Calculated properties

| formula | case | theory | p-projected spin magnetization within the atom's PAW sphere [electrons] |
|---|---|---|---|
| α-quartz silica | oxygen–silicon divacancy, charge -1, spin 1/2, about C1 symmetry, nucleus: O with 2 Si at 1.60 to 1.65 Å, 2.7 Å from the atom with the most spin | HSE06 | 0.007 |